Q: What does r²SCAN give for Hf35Al12N25 (C2/m, #12)?
A: The volume is 13.7 Å³ per atom.

Q: What does r2SCAN+rVV10 give for a Ta2CBi2(0001) slab (R-3m, #166)?
A: The surface energy is 0.20 J/m².

Task: estimate the HSE06 result for Lu4Sr3O9 (R32, #155).
Answer: calculated least direct gap 4.71 eV

Q: What does r²SCAN give for MgCa3Te4 (Pm-3m, #221)?
A: The net magnetic moment is 0.00 μB per atom.